HSE06 hybrid DFT gives the complex formed by a substitutional N atom and a substitutional Si atom in diamond-cubic Ge (at the measured lattice, charge 0, spin 1/2, about Cs symmetry, nucleus: Ge with 4 Ge at 2.45 Å, 4.0 Å from the atom with the most spin, mean of 2 alike) (remark: the isotropic part lacks core polarization) an isotropic component of the germanium-73 hyperfine tensor of -13.3 MHz and a ⁷³Ge anisotropic hf coupling A_aniso (A∥ = A_iso + 2A_aniso) of -2.01 MHz. HSE06 hybrid DFT gives F on O's site next to a vacancy of O in alpha-quartz GeO2 [P3121] (charge 0, spin 1/2, about C1 symmetry, nucleus: Ge with 3 O at 1.78 to 1.79 Å, with the most spin) (remark: this charge is never the stable one; the isotropic part lacks core polarization) an isotropic component of the germanium-73 hyperfine tensor of -540 MHz and a ⁷³Ge anisotropic hf coupling A_aniso (A∥ = A_iso + 2A_aniso) of -11.9 MHz. DD-PBE0 on HSE06 geometries predicts that Cr at an interstitial site in zinc-blende Si0.5Ge0.5 (an ordered alloy, charge +1, spin 5/2, about Td symmetry, nucleus: Ge with 4 Si at 2.40 to 2.46 Å and 1 Cr at 2.82 Å, 2.82 Å from the atom with the most spin, mean of 6 alike) (remark: the isotropic part lacks core polarization) has an isotropic component of the germanium-73 hyperfine tensor of -0.45 MHz and a ⁷³Ge anisotropic hf coupling A_aniso (A∥ = A_iso + 2A_aniso) of -0.69 MHz.